Computed values

Q: What does HSE06-D3(BJ)//r2SCAN+rVV10 give for MoO2Cl2 adsorbed on a full inhibitor layer of octylphosphonic acid (bound by OctPO3H2 + NH2* → PC8H18O3* + NH3; 4.3 per nm²), less one molecule per cell, on amorphous Si₃N₄, surface groups: 4.3 NH₂/nm² + 4.3 NH/nm² (1.16 nm² cell) (remark: not checked against measurements; one patch of a glass that a learned potential made; the reference layer relaxed to a lower form; the slab has a lower form)?
A: The molecular adsorption energy (negative if bound) is -0.61 eV.